DFT results

Q: What does transition-state theory on RPBE//r2SCAN+rVV10 give for the ligand transfer O* + MoF6 → O-MoF5* + F*, which hands F to a top Hf atom (originally bonded to 6 O) on uncovered monoclinic HfO$_2$ ($\bar{1}$11) (1.31 nm² slab cell) (remark: not checked against measurements; a higher saddle may lie on the way)?
A: The log10(k/s⁻¹) from the adsorbed state at 150 °C is 10.3, the log10(k/s⁻¹) from the adsorbed state at 250 °C is 10.7 and the log10(k/s⁻¹) from the adsorbed state at 350 °C is 11.1.